DFT results

According to r²SCAN, SrCoRh [P4/nmm] has an energy of formation of -0.02 eV/atom.

According to r2SCAN+U, Al3VO6 [R3] has an energy of formation of -3.15 eV/atom.

When CuSeO3 (phase not stated) is measured, the formation enthalpy is -386.9 kJ/mol (single crystal, 298.15 K, solution calorimetry). According to r2SCAN+U+rVV10, perovskite copper(II) selenite has an energy of formation of -0.87 eV/atom.

According to r2SCAN+U, CoPdZrO6 [P312] has an energy of formation of -1.69 eV/atom.

According to r²SCAN, Ba2Ge2Bi [P4/mbm] has an energy of formation of -0.69 eV/atom.

At the r²SCAN level, LaCu2InO5 [P-1] shows an energy of formation of -1.84 eV/atom.

According to r2SCAN+rVV10, Ni3Ga2Sb4 [P-3m1] has an energy of formation of -0.23 eV/atom.

At the r²SCAN level, Sr2Co2ScN3 [P2/m] shows an energy of formation of -0.90 eV/atom.

According to r²SCAN, Sr3Fe2B4C4AsP [Aea2] has an energy of formation of -0.50 eV/atom.

According to r2SCAN+rVV10, MgTaSbO6 [P321] has an energy of formation of -2.56 eV/atom.

At the r2SCAN+rVV10 level, La4NiSb5 [P4/nmm] shows an energy of formation of -1.23 eV/atom.

At the r2SCAN+rVV10 level, HfCO4 [P-1] shows an energy of formation of -2.58 eV/atom.

According to r²SCAN, Na2AgSiO4 [C2/c] has an energy of formation of -1.88 eV/atom.

At the r²SCAN level, CaMg2Pd [Cmcm] shows an energy of formation of -0.48 eV/atom.

At the r2SCAN+U level, MgCoSiO4 olivine shows an energy of formation of -2.61 eV/atom.

At the r2SCAN+rVV10 level, ZrAs2Se5 [P-1] shows an energy of formation of -0.66 eV/atom.